OsThSi3(100) [I4mm, no. 107], 6.3 Å thick; MS-PBEl; density of states within about 0.2 eV of the Fermi energy 0.342 states/eV per atom
IrVNbTi(110) [F-43m, no. 216], 10.9 Å thick; r²SCAN; density of states within about 0.2 eV of the Fermi energy 0.860 states/eV per atom
MgNi2In4 [R-3m], (10-11) surface, 3.7 Å film; HSE12s (remark: doubtful); density of states within about 0.2 eV of the Fermi energy 0.471 states/eV per atom
WMoAl2 [P4mm], (110) surface, 6.8 Å film; r²SCAN; density of states within about 0.2 eV of the Fermi energy 0.654 states/eV per atom
DyLiSe2 [R-3m, no. 166]; EV93; density of states within about 0.2 eV of the Fermi energy 1.136 states/eV per atom; Fermi velocity averaged over the Fermi surface 0.667 10⁵ m/s; spin polarisation in the vicinity of the Fermi level -96.44 %; largest on-site spin moment 4.718 μB
Sc5Se4S(100) [I4/m, no. 87], 8.5 Å thick; WC; density of states within about 0.2 eV of the Fermi energy 0.664 states/eV per atom
orthorhombic NiMnGe(010), 5.4 Å thick; N12; density of states within about 0.2 eV of the Fermi energy 0.810 states/eV per atom; spin polarisation in the vicinity of the Fermi level -37.33 %; largest on-site spin moment 3.559 μB
Mg2BaSi2(100) [I4/mmm, no. 139], 9.2 Å thick; vdW-DF-cx; density of states within about 0.2 eV of the Fermi energy 0.228 states/eV per atom
MoNbS4 [Cm, no. 8], free-standing 2D crystal, 1L; r2SCAN+D3(BJ); density of states within about 0.2 eV of the Fermi energy 0.452 states/eV per atom
La5Mg6Sr(100) [Immm, no. 71], 8.3 Å thick; r2SCAN+SOC; density of states within about 0.2 eV of the Fermi energy 1.054 states/eV per atom
Nb6CP2(110) [C2/m, no. 12], 6.3 Å thick; HSE06; density of states within about 0.2 eV of the Fermi energy 0.443 states/eV per atom
Ni2PdPtFe2(110) [P4/mmm, no. 123], 11.1 Å thick; r2SCAN+rVV10; density of states within about 0.2 eV of the Fermi energy 0.819 states/eV per atom; largest on-site spin moment 3.345 μB
CuAg2Mg(100) [I4/mmm, no. 139], 6.0 Å thick; r2SCAN+D3(BJ); density of states within about 0.2 eV of the Fermi energy 0.329 states/eV per atom
Sc3O [R-3c]; GGA-PBEsol; density of states within about 0.2 eV of the Fermi energy 1.091 states/eV per atom; isotropic shear modulus μ (Hill approximation) 51.49 GPa; Young's modulus E in the Hill approximation 130.5 GPa; stiffness matrix element C11 156.7 GPa; stiffness matrix element C12 70.99 GPa; stiffness matrix element C13 50.91 GPa
HfVO4 [P21/c], (001) surface, 14.6 Å film; GGA-PBEsol; density of states within about 0.2 eV of the Fermi energy 0.376 states/eV per atom; spin polarisation in the vicinity of the Fermi level 99.99 %; largest on-site spin moment 1.183 μB
AgAuTiMg(110) [F-43m, no. 216], 11.4 Å thick; r2SCAN+rVV10; density of states within about 0.2 eV of the Fermi energy 0.624 states/eV per atom